Computed values

Formula & Symmetry & Case & Method & Remark & Formation energy from the elements [eV atom⁻¹] & expt. \\
\hline
PdRuFe4 & Cmme, No. 67 & - & MACE-MPA-0 (machine-learned potential) & - & 0.12 & - \\
Hf2GeSi3 & C2, No. 5 & - & PET-OMat-S (machine-learned potential) & - & -0.45 & - \\
MgZn3Se4 & R3m, No. 160 & - & revTPSS & doubtful: it includes the strain energy of another functional's geometry & -0.79 & - \\
Sc3Ga3WO12 & R3 & - & DFT (LDA) & - & -3.00 & - \\
Pb2SnZrO6 & P4/mmm & - & SevenNet-l3i5 (machine-learned potential) & - & -1.88 & - \\
ZrGeSi & Fdd2, No. 43 & - & PET-MAD-S 1.6 (machine-learned potential) & - & -0.53 & - \\
cubic lead zirconate & Pm-3m, No. 221 & - & DFT-r2SCAN & doubtful: it includes the strain energy of another functional's geometry & -2.71 & - \\
V4Co7Ge6 & Im-3m, No. 229 & - & DFT-PBE & doubtful: it includes the strain energy of another functional's geometry & -0.17 & - \\
VTaCSi & R3m, No. 160 & - & revTPSS & doubtful: it includes the strain energy of another functional's geometry & -0.48 & - \\
LiPSe2 & Cc, No. 9 & - & PET-MAD-S 1.6 (machine-learned potential) & - & -0.59 & - \\
Ni2As2S3Se3 & R3, No. 146 & - & optB88-vdW & doubtful: the cell's symmetry or starting geometry may have kept it from a lower structure & -0.15 & - \\
dimanganese phosphide & P-62m, No. 189 & - & RPBE & - & -0.51 & - \\
antimony trisulfide & R-3m, No. 166 & - & SevenNet-0+D3(BJ) (machine-learned potential) & - & -0.35 & Sb2S3 (Pnma): formation enthalpy -141.8 kJ/mol (298 K) \\
NbZrV2Si4 & Pmm2 & - & DFT-PBE & doubtful: it includes the strain energy of another functional's geometry & -0.34 & - \\
2H-SiGe & - & - & DFT-PBEsol & - & 0.04 & - \\
MgCd2Zn3O6 & P3m1, No. 156 & - & DFT (LDA) & - & -1.70 & - \\
In4AlBAs6 & P3m1, No. 156 & - & LAK & doubtful: it includes the strain energy of another functional's geometry & -0.17 & - \\
PtNiSi & F-43m & - & DFT-PBE & doubtful: it includes the strain energy of another functional's geometry & -0.60 & - \\
CaFeCO2 & P4/mmm, No. 123 & - & DFT-PBE & - & -0.74 & - \\
Nb5FeSn2 & I4/mcm, No. 140 & - & DFT-PBE & - & -0.12 & - \\
Ba3TaHf2O9 & P4/mmm, No. 123 & - & DFT-PBE & - & -3.20 & - \\
copper aluminum oxide & P4/mmm, No. 123 & - & MACE-MPA-0 (machine-learned potential) & doubtful: it includes the strain energy of another functional's geometry & -1.43 & - \\
Al2AsSb & Cm, No. 8 & ordering with Cm symmetry, 50% of pairs unlike & PBE+D3(BJ) & doubtful: it includes the strain energy of another functional's geometry & -0.20 & - \\
Lu3ZrN4 & Pm-3m, No. 221 & - & DFT-r2SCAN & doubtful & -2.07 & - \\